DFT results

According to rev-vdW-DF2//r2SCAN+rVV10, the reaction 1/2 F2(g) → F(surface) on F/Cu(110) with 5.6 F atoms nm⁻² adsorbed on the originally clean surface (simulation cell with a 0.72 nm² cross-section parallel to the surface) (remark: r2SCAN+rVV10 missed its lab check) has an average reaction energy from zero to this coverage of -3.10 eV and an incremental reaction energy, averaged from 2.8 per nm² up to this coverage of -3.06 eV. At the B3LYP-D4/C-PCM level, the second transition state in the aqueous cleavage of the Si-N bond of Si(NHSiH3)(OSiH3)(OH)-NHSiH3 (a cluster model of silicon oxynitride) by HF (3 further explicit waters, etchant at 1 mol/L, associative path; at this point: Si-N breaks) shows a Si–N distance to the leaving group of 2.584 angstrom and a magnitude of the imaginary vibrational frequency of 110 cm-1. At the r2SCAN level, an O atom (bonded to 1 Ga and 3 Zn; 3.83 Å from the defect) at interstitial H (charge +1; as a hydroxyl; nearest metals Ga at 2.4 Å, Zn at 2.4 Å, Zn at 2.4 Å, Zn at 2.7 Å and Zn at 2.9 Å) in amorphous GaZnO_x (Ga/Zn = 1/2) (remark: such values missed their lab check; a learned potential made the glass; includes a lasting rearrangement of the glass) shows a C_Q (e²qQ/h) of ¹⁷O of -2.89 MHz and an EFG asymmetry parameter η of 0.55. According to BEEF-vdW on rev-vdW-DF2 geometries, an ordered monolayer of the silanetriol C7H10O3Si (O-H* + R-Si(OH)3 → O-Si(OH)2R* + H2O, R = benzyl) on α-cristobalite SiO2(101) (4.9 single silanols/nm²) (remark: this kind of calculation missed its lab check; the silanes aren't cross-linked) has an energetically most favourable coverage on a per-molecule basis, of 2.45 and 4.9 of 2.45 molecules/nm². At the HISS level, a near-interface Si dangling-bond defect backed by one N and two C at nitrided SiO2 on 4H-SiC(11-20) (0.6 Å into the 4H-SiC from interface 2, total charge 0, reaction: Si-H → bare Si + H on a nearby anion) (remark: one path at one site in one model; the same calculation in HSE06 missed its lab check) shows a barrier for the forward reaction of 3.53 eV, a reverse barrier of 1.61 eV and a reaction energy of 1.92 eV. According to RPBE ΔSCF on r2SCAN+rVV10 geometries, an O atom (in MoO2; bonded to Mo) of the adsorbed product of the step MoO2Cl* → MoO2* + Cl* (earlier: MoO2Cl2 dissociates at its bond to Cl) on clean (111) surface of rhodium (adsorbed at an areal density of 1.01/nm²) (remark: not checked against measurements; the product may have lower forms) has a chemical shift of the oxygen 1s binding energy relative to oxygen bonded to molybdenum in MoO2Cl2 vapour, corrected by adding the work function of the adsorbate-free surface of -4.24 eV. According to HSE06 (partly with r2SCAN force constants) + T-matrix and Boltzmann transport, a W interstitial defect in 4H-silicon carbide (direction-averaged, 4H stacking, 1 × 10²⁰ uncharged defects per cm³) (remark: the same calculation in r2SCAN missed its lab check; from a small supercell, whose images affect the defect strongly) has a κ_L at 200 K of 148 W/m·K, a κ_L at 400 K of 84.8 W/m·K and a κ_L at 600 K of 64.4 W/m·K. According to PBE0-D3(BJ)/SMD//B3LYP-D4, the aqueous cleavage of the Ti-N bond of Ti(NH2)3-NHTi(NH2)3 (a cluster model of a nitrogen-rich nitride of Ti) by H3PO4 (3 additional explicit waters, etchant concentration 1 mol/L, via initial coordination of the entering group to the metal) (remark: this method missed its lab check; rough, as its top isn't a saddle; the metal has fewer neighbors than in many solids, so may react far more easily than its film; the metal may hold too few waters; ωB97M-V's barriers on metals are below measured ones; forms with a further bridge, which can be much lower, were left out) has an effective activation Gibbs energy at 25 °C (maximum rise above the lowest preceding minimum, reactants included) of 50.7 kJ mol⁻¹ and a log10(k_Eyring/s⁻¹) per bond at 25 °C with 1 mol/L etchant of 3.9.